DFT results

- HfSeH2 [R3m], As(Se), 1 in 16: r²SCAN (remark: doubtful) substitution energy 1.82 eV
- SrNiSiN [P4/nmm], C(N), 1 in 8: PBEsol substitution energy 3.25 eV
- Sb2Se2Te [R3m], P(Sb) (next to 3 Se and 3 Te), 1 in 14: rev-vdW-DF2 (remark: doubtful: it includes the strain energy of another functional's geometry) substitution energy 0.83 eV
- A15 Ta3Au [Pm-3n], Ti(Au), 1 in 8: r²SCAN substitution energy -0.74 eV
- LaYSbBi [R3m], Se(Sb), 1 in 7: r²SCAN (remark: doubtful) substitution energy -1.53 eV
- Y8BiTe4Se3 [R-3m], P substituting for Se, 1 in 6: r²SCAN substitution energy -0.30 eV
- LiNbO2 [P63/mmc], V substituting for Nb, 1 in 8: r²SCAN substitution energy 0.32 eV
- Hf3Ni2Si4 [C2/m], Ge(Si) (3-fold site), 1 in 12: r²SCAN substitution energy 0.62 eV
- H6AlO4Br [C2/c], Te(Br), 1 in 4: PBEsol substitution energy 3.24 eV
- delafossite ScCuO2 [R-3m], Te substituting for Cu, 1 in 7: PBEsol substitution energy 0.68 eV
- SrAgIn [P31m], Au(Ag) (next to 3 In and 6 Sr), 1 in 9: r²SCAN-L (remark: doubtful: it includes the strain energy of another functional's geometry) substitution energy -0.93 eV
- CuAu-ordered CuInS2 [P-4m2], Ga substituting for In, 1 in 8: SevenNet-0 (machine-learned potential) substitution energy -0.30 eV
- Sn3Ge2SiN8 [R3m], O(N) (site 1 of 4), 1 in 32: MACE-MPA-0 (machine-learned potential) substitution energy -2.47 eV
- Ba2Nb5O9 [P4/mmm], Sb(Nb) (5-fold site), 1 in 10: PET-OMAD-S (machine-learned potential) substitution energy 4.63 eV
- KSn2I5 [Fmmm], Al(Sn), 1 in 8: r²SCAN substitution energy 0.64 eV
- Zr3PtPd2Al3 [P31m], Cu(Pd), 1 in 6: r²SCAN substitution energy 0.91 eV
- YWC2 [Pnma], B(C) (next to 2 W), 1 in 16: PET-OMAD-S (machine-learned potential) substitution energy 0.44 eV
- CdIn4As4Se [R3m], Ge substituting for As (site 1 of 4), 1 in 16: WC (remark: doubtful: it includes the strain energy of another functional's geometry) substitution energy 1.26 eV
- Pd3Se4 [I41/amd], Te(Se), 1 in 16: LDA (remark: doubtful: it includes the strain energy of another functional's geometry) substitution energy 0.07 eV
- Zr6BiSb [Pm-3], Ag(Bi), 1 in 4: PET-OMat-S (machine-learned potential) substitution energy 0.65 eV
- Mg3Zn5S5Te3 [P3m1], Ga substituting for Zn (site 5 of 5), 1 in 15: PET-OMat-S+D3(BJ) (machine-learned potential) substitution energy 0.51 eV
- In3GaAs4 [Pm], Sn(As) (site 4 of 4), 1 in 16: LDA (remark: doubtful: it includes the strain energy of another functional's geometry) substitution energy 1.27 eV
- tetragonal perovskite PTO, As(O) (1-fold site), 1 in 18: OFR2 (remark: doubtful: it includes the strain energy of another functional's geometry) substitution energy 5.99 eV
- KTcCl3 [Cc], Se(Cl) (site 1 of 6), 1 in 24: r²SCAN+rVV10 (remark: doubtful: it includes the strain energy of another functional's geometry) substitution energy 1.39 eV
- NiPt [C2/m], Zn(Ni) (next to 4 Ni and 8 Pt), 1 in 16: PBEsol (remark: doubtful: it relaxed to a cell whose proportions differ from the given one's by over 8%) substitution energy -0.80 eV
- TaRhCu4 [F-43m], Pt(Rh), 1 in 4: PET-OMat-S (machine-learned potential) substitution energy -0.44 eV
- CaCrF5 [C2/c], Lu(Ca), 1 in 4: HSE06 (remark: doubtful: it includes the strain energy of another functional's geometry) substitution energy -0.16 eV
- Pd2BiTe3 [P-3m1], I(Te), 1 in 18: TM (remark: doubtful: it includes the strain energy of another functional's geometry) substitution energy 0.28 eV
- La2IrAu3Ga4 [C222], Pt(Au) (5-fold site), 1 in 9: r²SCAN substitution energy -0.93 eV
- La4InCl5 [P-1], S(Cl) (site 2 of 3), 1 in 20: PBEsol substitution energy -0.26 eV
- Ge8S3Se4Te [Cm], Br(Se) (site 2 of 4), 1 in 12: PBEsol substitution energy 0.45 eV
- Mg2Zn2S3Se [R3m], Cd(Zn) (next to 4 S), 1 in 8: optB88-vdW (remark: doubtful: it includes the strain energy of another functional's geometry) substitution energy 0.38 eV